Computed values

r2SCAN gives the metal with the most spin at an O vacancy (charge +1) in amorphous InGaZnO4 cooled from the melt at 270 K/ps (remark: not checked against measurements; a learned potential made the glass; this method's Ga and In couplings were 30 to 70% too small in two measured radicals; the isotropic part lacks core polarization; such forms are almost never the stable ones; most sites may ionize in a larger cell; some sites aren't minima in HSE06) an isotropic ¹¹⁵In hyperfine coupling (mean over 13 sites where that is In) of 2930 MHz, a minimum isotropic ¹¹⁵In hyperfine coupling constant among 13 sites where that atom is In of 1457 MHz, an isotropic hyperfine coupling constant (hfcc) of indium-115, maximum for the 13 sites in which that atom is indium of 5102 MHz, a scatter (1σ) of the isotropic ¹¹⁵In hyperfine coupling (over 13 sites where that is In) of 1240 MHz, an isotropic ¹¹⁵In hyperfine coupling (mean over the 9 sites where it's bonded to 4 O) of 2961 MHz and an isotropic ¹¹⁵In hyperfine coupling (mean over the 3 sites where it's bonded to 5 O) of 3116 MHz.